crystal  space group  system  functional  remark  result
niobium phosphide (Nb$_5$P$_6$)  #193  under biaxial strain of +1.5% in the (0001) plane, other dimensions fixed  PBE  -  density of states within about 0.4 eV of the Fermi energy 0.471 states/eV per atom
Fe9PtSn2  Cmmm  +3.6% uniaxial strain along [100]  PBEsol  -  density of states within about 0.4 eV of the Fermi energy 0.880 states/eV per atom; spin polarization near the Fermi level -37.38 %; maximum atom-resolved spin moment 2.397 μB; total energy per atom referenced to zero strain 5.751 meV/atom; longitudinal stress in uniaxial tension (+) or compression (−) 3.717 GPa
rhombohedral Th$_2$Co$_{17}$  -  +3% strain applied along the [11-20] axis  PBEsol  -  density of states within about 0.4 eV of the Fermi energy 1.236 states/eV per atom; spin polarization near the Fermi level -59.03 %; maximum atom-resolved spin moment 1.609 μB; total energy per atom referenced to zero strain 7.271 meV/atom; longitudinal stress in uniaxial tension (+) or compression (−) 6.267 GPa
SnGeGaSb3Te8  Pm  -  r2SCAN  -  density of states within about 0.4 eV of the Fermi energy 0.369 states/eV per atom
FeBi  Cmcm  -  LDA  not the ground state  density of states within about 0.4 eV of the Fermi energy 1.443 states/eV per atom; maximum atom-resolved spin moment 2.079 μB
Nb$_4$AlC$_3$ MAX phase  -  biaxial ε$_∥$ = -2.25%, (11-20) plane  r2SCAN  -  density of states within about 0.4 eV of the Fermi energy 0.284 states/eV per atom; total energy per atom referenced to zero strain 19.69 meV/atom; average in-plane stress (σ$_{xx}$ + σ$_{yy}$)/2 (tensile > 0) -10.91 GPa
niobium tungsten oxide (Nb$_3$WO$_8$)  #65  biaxial ε$_∥$ = -2%, (010) plane  PBEsol  -  density of states within about 0.4 eV of the Fermi energy 0.421 states/eV per atom; total energy per atom referenced to zero strain 21.07 meV/atom; average in-plane stress (σ$_{xx}$ + σ$_{yy}$)/2 (tensile > 0) -14.72 GPa
titanium tantalum aluminum carbide (TiTa$_2$AlC$_2$)  #156  +3.38% shear, axes [11-20] and [0001]  PBEsol  -  density of states within about 0.4 eV of the Fermi energy 0.332 states/eV per atom; total energy per atom referenced to zero strain 7.570 meV/atom; shear stress σ$_s$ 5.543 GPa
titanium niobium vanadium nitride (TiNbVN$_3$)  #5  -  PBEsol  -  density of states within about 0.4 eV of the Fermi energy 0.578 states/eV per atom; spin polarization near the Fermi level 6.10 %; maximum atom-resolved spin moment 0.336 μB
ReMo2WS8  P3m1, trigonal  -  PBE+D3(BJ)  -  density of states within about 0.4 eV of the Fermi energy 0.257 states/eV per atom; spin polarization near the Fermi level 7.21 %; maximum atom-resolved spin moment 0.164 μB
TiVO4  P-421m  +1.5% biaxial strain in the (001) plane  LDA  -  density of states within about 0.4 eV of the Fermi energy 0.437 states/eV per atom; spin polarization near the Fermi level 61.77 %; maximum atom-resolved spin moment 0.759 μB
Ni$_3$GeSi$_2$  #6  +1% strain applied along the [001] axis  LDA  -  density of states within about 0.4 eV of the Fermi energy 0.297 states/eV per atom
intermetallic Fe$_2$Mo  #194  -  LAK  -  density of states within about 0.4 eV of the Fermi energy 0.623 states/eV per atom; spin polarization near the Fermi level -1.45 %; maximum atom-resolved spin moment 2.728 μB
TlGaTe$_2$ (thallium gallium telluride)  #140  -  LDA  -  density of states within about 0.4 eV of the Fermi energy 0.324 states/eV per atom
Sn4GeSi7  Cm  +1% uniaxial strain along [010]  r2SCAN  -  density of states within about 0.4 eV of the Fermi energy 0.091 states/eV per atom; total energy per atom referenced to zero strain 0.714 meV/atom; longitudinal stress in uniaxial tension (+) or compression (−) 1.031 GPa
VMoSSeTe$_2$  #156  1.5 GPa  LDA  -  density of states within about 0.4 eV of the Fermi energy 0.417 states/eV per atom; spin polarization near the Fermi level -15.35 %; maximum atom-resolved spin moment 0.502 μB
GaB5N3P3  Amm2  at 1 GPa  GFN1-xTB (tight binding)  -  density of states within about 0.4 eV of the Fermi energy 0.047 states/eV per atom
TaWS2Se2  P3m1  -  PBE+D3(BJ)  -  density of states within about 0.4 eV of the Fermi energy 0.344 states/eV per atom
intermetallic MnFe$_5$Ni$_6$  #123  -  PBEsol  -  density of states within about 0.4 eV of the Fermi energy 0.968 states/eV per atom; spin polarization near the Fermi level -4.30 %; maximum atom-resolved spin moment 2.495 μB
TaZr2SnSe3S5  P3m1  -  PBE+D3(BJ)  -  density of states within about 0.4 eV of the Fermi energy 0.436 states/eV per atom
Cu2Sc3GaO8  R-3m  -1.5% biaxial strain in the (11-20) plane  r2SCAN  doubtful  density of states within about 0.4 eV of the Fermi energy 0.205 states/eV per atom; spin polarization near the Fermi level -94.87 %
intermetallic Be$_{12}$Zr  #139  -  PW91  -  density of states within about 0.4 eV of the Fermi energy 0.189 states/eV per atom
iron thallium selenide (Fe$_3$TlSe$_3$)  #176  spin-restricted  LDA  -  density of states within about 0.4 eV of the Fermi energy 1.304 states/eV per atom
Sb (antimony)  #166  initial symmetry P21/m  PBE+D3(BJ)  doubtful  density of states within about 0.4 eV of the Fermi energy 0.423 states/eV per atom; ΔE relative to Pm-3m 9.43 meV/atom
PtNi3Si4  Pmc21  +2% uniaxial strain along [100]  LDA (VWN)  -  density of states within about 0.4 eV of the Fermi energy 0.269 states/eV per atom
HfNbAlC  P-3m1  -  SCAN  -  density of states within about 0.4 eV of the Fermi energy 0.327 states/eV per atom
S1 Se1 Te6 Ti2 W2  Pm, no. 6  (001) biaxial strain, ε∥ = +1.5%, ε⊥ = 0  PBEsol  -  density of states within about 0.4 eV of the Fermi energy 0.439 states/eV per atom
Pd$_3$Co$_3$GeSi$_2$  #174  spin-restricted  PBE  doubtful  density of states within about 0.4 eV of the Fermi energy 0.937 states/eV per atom
Hf$_5$ZrCN$_5$  #8  -1.6% strain applied along the [001] axis  r2SCAN  -  density of states within about 0.4 eV of the Fermi energy 0.272 states/eV per atom; total energy per atom referenced to zero strain 3.747 meV/atom; longitudinal stress in uniaxial tension (+) or compression (−) -6.576 GPa
KTe2Se6  R-3m  -  r2SCAN  -  density of states within about 0.4 eV of the Fermi energy 0.486 states/eV per atom
rhenium molybdenum oxide (ReMoO$_6$)  #191  -  PBE  -  density of states within about 0.4 eV of the Fermi energy 0.237 states/eV per atom
intermetallic TiNb$_2$MoCo$_8$  #115  biaxial ε$_∥$ = +2%, (100) plane  PBE  -  density of states within about 0.4 eV of the Fermi energy 1.591 states/eV per atom; spin polarization near the Fermi level -16.19 %; maximum atom-resolved spin moment 0.813 μB; average in-plane stress (σ$_{xx}$ + σ$_{yy}$)/2 (tensile > 0) 6.708 GPa